Calculated properties

Crystal  System  Theory  Remark  Result
TiCpCl3 adsorbed on Si/Ti-terminated C54-TiSi2(131) (axes a < b < c)  -  r2SCAN+rVV10//rev-vdW-DF2  the same calculation in rev-vdW-DF2 missed its lab check on binding energies; some starts fell apart, so it may be short-lived  G_ads (harmonic), 10 Pa, 200 °C -1.49 eV; G_ads (harmonic), 10 Pa, 300 °C -1.21 eV; G_ads (harmonic), 10 Pa, 400 °C -0.93 eV
SiH3N(CH3)2 surface species on NiSi(010) with Ni and Si in the outermost layer (axis lengths b < a < c)  -  optB88-vdW//rev-vdW-DF2  the same calculation in rev-vdW-DF2 missed its lab check on binding energies; some starts fell apart, so it may be short-lived  G_ads (harmonic), 10 Pa, 200 °C -0.11 eV; G_ads (harmonic), 10 Pa, 300 °C 0.19 eV; G_ads (harmonic), 10 Pa, 400 °C 0.49 eV
adsorbed PF3 on Al-terminated Ni2Al3(10-11)  -  r2SCAN+rVV10//rev-vdW-DF2  the same calculation in rev-vdW-DF2 missed its lab check on binding energies; an adsorbate has partly split; some starts fell apart, so it may be short-lived  G_ads (harmonic), 10 Pa, 200 °C -0.72 eV; G_ads (harmonic), 10 Pa, 300 °C -0.48 eV; G_ads (harmonic), 10 Pa, 400 °C -0.24 eV
adsorbed AlHI2 on Al-terminated NiAl(100)  -  rev-vdW-DF2  this method missed its lab check on binding energies  G_ads (harmonic), 10 Pa, 200 °C -1.59 eV; G_ads (harmonic), 10 Pa, 300 °C -1.32 eV; G_ads (harmonic), 10 Pa, 400 °C -1.06 eV
HCOOH_ads on platinum (111)  -  optB88-vdW//rev-vdW-DF2  the same calculation in rev-vdW-DF2 missed its lab check on binding energies  G_ads (harmonic), 10 Pa, 200 °C 0.55 eV; G_ads (harmonic), 10 Pa, 300 °C 0.79 eV; G_ads (harmonic), 10 Pa, 400 °C 1.03 eV
O3_ads on rhodium (100)  -  rev-vdW-DF2  this method missed its lab check on binding energies; a stray imaginary mode, so a lower structure may lie near; some starts fell apart, so it may be short-lived  G_ads (harmonic), 10 Pa, 200 °C -1.92 eV; G_ads (harmonic), 10 Pa, 300 °C -1.69 eV; G_ads (harmonic), 10 Pa, 400 °C -1.45 eV
Ta(CH3O)5 adsorbed on N-terminated ε-TaN(10-11)  -  RPBE//rev-vdW-DF2  the same calculation in rev-vdW-DF2 missed its lab check on binding energies; some starts fell apart, so it may be short-lived  G_ads (harmonic), 10 Pa, 200 °C -0.23 eV; G_ads (harmonic), 10 Pa, 300 °C 0.15 eV; G_ads (harmonic), 10 Pa, 400 °C 0.52 eV
adsorbed Ti(CH3)Cl3 on Al-terminated Al3Ti(110)  -  optB88-vdW//rev-vdW-DF2  the same calculation in rev-vdW-DF2 missed its lab check on binding energies  G_ads (harmonic), 10 Pa, 200 °C -0.77 eV; G_ads (harmonic), 10 Pa, 300 °C -0.48 eV; G_ads (harmonic), 10 Pa, 400 °C -0.19 eV
CH3CH2CH2CH3 on the Al/Ru-terminated (110) surface of RuAl  -  optB88-vdW//rev-vdW-DF2  the same calculation in rev-vdW-DF2 missed its lab check on binding energies  G_ads (harmonic), 10 Pa, 200 °C 0.41 eV; G_ads (harmonic), 10 Pa, 300 °C 0.64 eV; G_ads (harmonic), 10 Pa, 400 °C 0.87 eV
Al(Me-amd)(CH3)2 on the Co(0001) surface  Me-amd: N,N'-dimethylacetamidinate  r2SCAN+rVV10//rev-vdW-DF2  the same calculation in rev-vdW-DF2 missed its lab check on binding energies  G_ads (harmonic), 10 Pa, 200 °C -0.27 eV; G_ads (harmonic), 10 Pa, 300 °C 0.07 eV
CH2CNH on the Co/Si-terminated (110) surface of CoSi2  -  r2SCAN+rVV10//rev-vdW-DF2  the same calculation in rev-vdW-DF2 missed its lab check on binding energies  G_ads (harmonic), 10 Pa, 200 °C -1.24 eV; G_ads (harmonic), 10 Pa, 300 °C -0.95 eV; G_ads (harmonic), 10 Pa, 400 °C -0.67 eV
adsorbed SiF4 on Si-terminated Mo5Si3(110)  -  r2SCAN+rVV10//rev-vdW-DF2  the same calculation in rev-vdW-DF2 missed its lab check on binding energies  G_ads (harmonic), 10 Pa, 200 °C 0.80 eV; G_ads (harmonic), 10 Pa, 300 °C 1.00 eV; G_ads (harmonic), 10 Pa, 400 °C 1.21 eV
AlCl3 adsorbed on Al-terminated D023-ZrAl3(110)  -  r2SCAN+rVV10//rev-vdW-DF2  the same calculation in rev-vdW-DF2 missed its lab check on binding energies  G_ads (harmonic), 10 Pa, 200 °C -1.05 eV; G_ads (harmonic), 10 Pa, 300 °C -0.80 eV; G_ads (harmonic), 10 Pa, 400 °C -0.56 eV
atomic Cl adsorbed on Al/Cu-terminated η2-CuAl(001) (axes b < c < a)  -  RPBE//rev-vdW-DF2  the same calculation in rev-vdW-DF2 missed its lab check on binding energies  G_ads (harmonic), 10 Pa, 200 °C -2.76 eV; G_ads (harmonic), 10 Pa, 300 °C -2.56 eV; G_ads (harmonic), 10 Pa, 400 °C -2.37 eV
Al(acac)Cl2 adsorbed on Al/Cu-terminated θ-CuAl2(101)  acac: acetylacetonate  optB88-vdW//rev-vdW-DF2  the same calculation in rev-vdW-DF2 missed its lab check on binding energies; some starts fell apart, so it may be short-lived  G_ads (harmonic), 10 Pa, 200 °C 0.25 eV; G_ads (harmonic), 10 Pa, 300 °C 0.56 eV; G_ads (harmonic), 10 Pa, 400 °C 0.87 eV
CH3CHO_ads on nickel (111)  -  r2SCAN+rVV10//rev-vdW-DF2  the same calculation in rev-vdW-DF2 missed its lab check on binding energies  G_ads (harmonic), 10 Pa, 200 °C 0.18 eV; G_ads (harmonic), 10 Pa, 300 °C 0.45 eV; G_ads (harmonic), 10 Pa, 400 °C 0.72 eV